Calculated properties

[harmonic transition-state theory on r²SCAN+rVV10//rev-vdW-DF2] CH3C(O)O* → CH2C(O)O* + H* on Mo(111) (remark: the same calculation in rev-vdW-DF2 missed its lab check on barriers): log10 of the forward rate constant in s⁻¹ (200 °C) = 4.1, log10 of the forward rate constant in s⁻¹ (300 °C) = 5.5, log10 of the forward rate constant in s⁻¹ (400 °C) = 6.4, log10 of the backward rate constant in s⁻¹ (300 °C, per site at unit coverages) = 1.4
[PBE0-D3(BJ) on r²SCAN+rVV10 geometries] a-SiOCN (11 at.% H, Si40O40N18C10H14 supercell), one NO molecule, in one cell's bottleneck window, ringed by 7 Si, 2 N and 5 O, centered 1.8 Å from the nearest glass atom before guest insertion, minimum guest–host separation 2.40 Å (N–O) (remark: not checked against measurements; the glass is a bond-switching model; the search can miss sites where the gas takes an electron or reacts): barrier to permeation (highest point of the easiest path through the glass, relative to the free gas) = 1.71 eV, barrier to diffusion (highest point of the easiest path through the glass, relative to the lowest site) = 2.03 eV